Formula & Symmetry & Case & Theory & Remark & Result \\
\hline
Sc-doped t-HfO₂ (P42/nmc) with 6.25% cation substitution, 1.56% charge-compensating and 3.12% uncompensated O vacancies per O site & - & fully relaxed, single Hf₃₀Sc₂O₆₁ SQS & HSE06 on r2SCAN+rVV10 geometries & the same calculation in r2SCAN+rVV10 missed its lab check; the tetragonal cell is distorted, and is tetragonal only on average & total energy relative to the ferroelectric orthorhombic phase (Pca21) 35.2 meV per formula unit \\
(0001) surface of ruthenium with every fcc hollow occupied by one hydrogen atom & - & F atom (bonded to 3 Ru of the surface) of reacted XeF2 (split into Xe (with no bond to the surface), F (on Ru) and HF (with H from the slab, with no bond to the surface)), θ = 0.99 nm⁻² & r2SCAN ΔSCF on r2SCAN+rVV10 geometries & not checked against measurements; other products may be lower & ΔEB(F 1s) relative to Xe-bonded F in XeF₂ gas with the surface's pre-adsorption work function added -3.39 eV; initial-state part of BE(F 1s) + Φ(adsorbate-free surface) − BE(1s of Xe-bonded F in XeF₂ gas) -0.01 eV; F 1s final-state shift (screening part only) vs. Xe-bonded F in XeF₂(g), after adding the adsorbate-free surface work function -3.38 eV \\
wurtzite AlN doped with In (25% of all cation sites), with the dopants filling adjacent c-planes in sequence & - & stress: 0, cell: Al₃₆In₁₂N₄₈, polarization switching: homogeneous, path: via layered hexagonal & LDA & the same calculation in r2SCAN+rVV10 missed its lab check; real films switch at far lower fields & intrinsic coercive field from the maximum slope of the switching path, forward 37.1 MV/cm; Ec (intrinsic, max. path slope, backward) 37.0 MV/cm \\
the reaction 3 MoI4(g) + 1/2 Si2Cl6(g) + 3/2 H2(g) → Mo3Si(s) + 6 I2(g) + 3 HCl(g) & - & - & rev-vdW-DF2 & this method missed its lab check, putting depositions too far uphill & ZPE-uncorrected reaction energy (electronic energies only) 3.86 eV; reaction free energy at 200 °C with each gas at 1 bar 1.67 eV; reaction free energy at 300 °C with each gas at 1 bar 1.24 eV; reaction free energy at 400 °C with each gas at 1 bar 0.82 eV \\
gas-phase reaction CoMe(CO)4 → CoMe(CO)3 + CO & - & - & a collision-limit estimate on r2SCAN-D4//PBE0-D3(BJ) & not checked against measurements; a ground state's spin is unsure & log10 of an upper bound on the high-pressure rate constant in s⁻¹ at 200 °C 1.8; log10 of an upper bound on the high-pressure rate constant in s⁻¹ at 300 °C 4.7; log10 of an upper bound on the high-pressure rate constant in s⁻¹ at 400 °C 6.8 \\
the reaction OH* → H* + O* on Ni-terminated δ-Ni2Si(100) (axes b < a < c) & - & - & rev-vdW-DF2 & - & O–H distance in the transition state, breaking bond 1.45 Å; absolute value of the transition-state imaginary frequency, frozen slab 1423 cm⁻¹; net charge on the adsorbate at the saddle point (Bader partitioning) -1.13 e; zero-point energy correction to the forward activation energy -0.20 eV \\
gaseous tetrakis(ethylmethylamido)zirconium (Zr(NEtMe)4) & - & C atom (bonded to 2 H, N and C; one of 4 alike), isolated gas-phase molecule & r2SCAN+rVV10 & - & internuclear distance of the carbon-hydrogen bond 1.10 Å; internuclear distance of the carbon-nitrogen bond 1.44 Å; bonded C–C distance 1.52 Å \\
Hf₂Si₂O₅N₂ (amorphous) & - & reaction Si-N + H2O → Si-OH + H-N of one molecule with one Si-N bond, bond with the minimum transition-state energy among those sampled & PBE0-D3(BJ) on r2SCAN+rVV10 geometries & barely checked against measurements; a learned potential made the glass; probably about 0.2 eV too low, to judge by coupled cluster on molecules; the search is unsure in glasses with a metal & activation energy relative to the molecule's lowest-energy state next to the bond 0.21 eV \\
reaction Ir(EtCp)(cod)* + O* → Ir(cod)* + cyclo[C(CH2CH3)(O)CHCHCHCH]* on Ir(111) & - & cod: 1,5-cyclooctadiene & optB88-vdW//rev-vdW-DF2 & the same calculation in rev-vdW-DF2 missed its lab check; DFT didn't follow the whole path & activation energy relative to the separately adsorbed reactants 0.58 eV \\
distorted form of the adsorbate-free c-TaN(100) surface & - & reacted SiH4 (split into SiH2 (on N and Ta) and 2 × H (on Ta)), θ = 0.65 nm⁻² & r2SCAN on r2SCAN+rVV10 geometries & the thin slab distorts; the surface is metastable, as it has a lower form; other products may be lower & work function after adsorption 3.64 eV \\
H-passivated Si(001)-(2×1) with one C atom immediately below the reaction site & - & reaction H* + H* → H2(g) (recombinative desorption) at neighbouring atoms of two dimers in one row (Si-H and Si-H), 2.36 nm² simulation cell & transition-state theory on r2SCAN+rVV10 & this method missed its lab check on barriers & common logarithm of the reaction rate constant over the barrier (s⁻¹) at T = 400 °C -6.0; common logarithm of the reaction rate constant over the barrier (s⁻¹) at T = 600 °C -1.5; common logarithm of the reaction rate constant over the barrier (s⁻¹) at T = 800 °C 1.3; common logarithm of the reaction rate constant over the barrier (s⁻¹) at T = 1000 °C 3.3 \\
an isolated pair of neutral Na and Si atoms & - & lowest electronic state found, spin-unrestricted & scalar-relativistic r2SCAN & - & total spin squared ⟨S²⟩ at an interatomic distance of 0.8 Å 3.75; total spin squared ⟨S²⟩ at an interatomic distance of 0.9 Å 3.75; total spin squared ⟨S²⟩ at an interatomic distance of 1 Å 3.75; total spin squared ⟨S²⟩ at an interatomic distance of 1.1 Å 3.75; total spin squared ⟨S²⟩ at an interatomic distance of 1.2 Å 3.75; total spin squared ⟨S²⟩ at an interatomic distance of 1.3 Å 3.75 \\
gas-phase dissociative ionization e⁻ + SH(OMe) → S(OMe) + H⁺ + 2 e⁻ & - & - & r2SCAN-D4//ωB97X-D3(BJ) & not checked against measurements & thermodynamic threshold (T = 0 K) 16.74 eV \\
gas-phase reaction BiH2(SiH3) → BiH + SiH4 & - & - & r2SCAN-D4//PBE0-D3(BJ) & not checked against measurements; spin-orbit coupling is treated only roughly & heat of reaction at 298 K (ΔH, negative if exothermic) 39.3 kJ mol⁻¹ \\
otherwise H-covered Si(001) with a (2×1) reconstruction & - & reaction GeH3* → GeH* + H2(g) (elimination from an adsorbed fragment; the group's H leaves with one of its own H atoms) at the two atoms of one dimer (Ge-GeH3 and Ge-H), 2.36 nm² simulation cell & HSE06-D3(BJ)//r2SCAN+rVV10 & not checked against measurements & reaction energy ΔEr to the isolated products 1.37 eV; reaction energy ΔE before by-product desorption, products adsorbed 1.34 eV; energy cost of desorbing the gaseous product from the surface 0.03 eV \\
HfO₂ (polar orthorhombic, No. 29) doped with V on 6.25% of cation sites and N on 3.12% of anion sites & - & no applied stress, random alloy modelled by one Hf₃₀V₂O₆₂N₂ SQS, single-domain, axis convention: 1 the longest axis, 3 parallel to P on the fluorite-referenced branch & r2SCAN+rVV10 & not checked against measurements & elastic tensor component C11 323 GPa; elastic tensor component C22 387 GPa; elastic tensor component C33 388 GPa; elastic tensor component C23 119 GPa; elastic tensor component C13 87 GPa; elastic tensor component C12 116 GPa \\
HCl* dissociation to Cl* and H* on the Al-terminated Al₃Ti(110) surface & - & - & rev-vdW-DF2 & - & Cl–H distance in the transition state, breaking bond 1.51 Å; absolute value of the transition-state imaginary frequency, frozen slab 512 cm⁻¹; net charge on the adsorbate at the saddle point (Bader partitioning) -0.45 e; zero-point energy correction to the forward activation energy -0.10 eV \\
antiparallel bilayer of SnSe2 on ZrSe2 midway between AbC AcB and AbC BaC stacking & - & stacking listed bottom to top, anions in uppercase, layers strained to a common in-plane lattice constant & rev-vdW-DF2 & not checked against measurements & electrostatic potential of the top vacuum region relative to the bottom one 20.5 mV \\
clean W(110) & - & reaction Mo(NtBu)2(NMe2)2 → Mo(NtBu)(NMe2)2* + NtBu* (Mo(NtBu)2(NMe2)2 = bis(tert-butylimido)bis(dimethylamido)molybdenum) at a full inhibitor layer of acetic acid (bound by AcOH → C2H3O2* + ½ H2; 7.4 per nm²), less one molecule per cell,, 1.48 nm² surface unit cell, gas-phase pressure of 10 Pa & transition-state theory on rev-vdW-DF2//r2SCAN+rVV10 & not checked against measurements; a surface atom is drawn up, over an unknown barrier; from a constrained structure, not a true saddle; the final products' energy is unknown; the inhibitors move aside, over an unknown barrier; with estimated vibrations & log10(r_net / s⁻¹) per site at 150 °C, competing reactions neglected -103.5; log10(r_net / s⁻¹) per site at 250 °C, competing reactions neglected -85.0; log10(r_net / s⁻¹) per site at 350 °C, competing reactions neglected -72.4 \\
reaction Al(Cp)* → Al* + (Cp)* on Al/Sc-terminated Al3Sc(111) & - & - & harmonic transition-state theory on rev-vdW-DF2 & this method missed its lab check on barriers & base-10 logarithm of the forward reaction rate constant in s⁻¹ at 200 °C 8.3; base-10 logarithm of the forward reaction rate constant in s⁻¹ at 300 °C 8.9; base-10 logarithm of the forward reaction rate constant in s⁻¹ at 400 °C 9.3; 300 °C reverse rate constant per site at unit coverages, log10(k/s⁻¹) 4.2; log10 of the probability of reaction per surface impingement from the gas at 300 °C 0.0 \\
B-ditantalum pentoxide & C2/c & ruthenium in an interstitial position, atoms exchanged with reservoirs of the pure elements & rev-vdW-DF2 with HSE06 band edges & a lower state may be missing; not checked against measurements & defect formation energy E^f for a mid-gap Fermi level 0.48 eV; most stable charge state with the Fermi level at midgap 2 e \\
Ir5 Sn7 & I4mm & after r2SCAN structural relaxation & HSE06 + Boltzmann transport with a constant mean free path & the same calculation in r2SCAN missed its lab check & normal Hall coefficient at 295 K (low field along a, negative for n-type conduction) 12.9 ×10⁻¹⁰ m³/C; ordinary Hall resistivity per unit field ρH/B at 295 K for weak B along c (negative for electron-like conduction) 11.7 ×10⁻¹⁰ m³/C; ordinary Hall coefficient R0 in the weak-field limit at 295 K, averaged over directions (negative for electron-like carriers) 12.5 ×10⁻¹⁰ m³/C \\
bare Si(100) p(2×2) surface with tilted dimers & - & surface Si atom (bonded to 3 Si, and to Cl of the adsorbate; 0.3 Å below the adsorbate-free surface's top heavy atom) beside reacted SiMeCl3 (split into CH3Cl2Si (on Si) and Cl (on Si)), θ = 0.85 nm⁻² & HSE06 ΔSCF on r2SCAN+rVV10 geometries & its lab check passed, but had no case like this; other products may be lower & EB(Si 2p3/2) (adsorbate-free surface E_vac = 0, calibrated to one experimental line) 105.18 eV; Si 2p3/2 BE shift from the substrate signal 0.89 eV \\
wurtzite aluminium nitride & - & substitutional manganese on the aluminum site, q = -1, spin state 2S = 5 & PBEsol & - & on-site force constant of Mn along the softest direction 12.0 eV/Å²; middle eigenvalue of the on-site force-constant matrix of Mn 12.2 eV/Å²; on-site force constant of Mn along the stiffest direction 12.2 eV/Å² \\